With HSE06, we obtain for Ti on Hf's site next to a vacancy of O in HfO2 (Pca21) (charge -1, spin 1/2, on the O site with 4 Hf at a mean 2.18 Å, about C1 symmetry) (remark: the electron may be partly the host's own) a spin population summed over all Hf atoms of 0.00 electrons, a spin population summed over all O atoms of 0.08 electrons and a spin population summed over all Ti atoms of 0.92 electrons.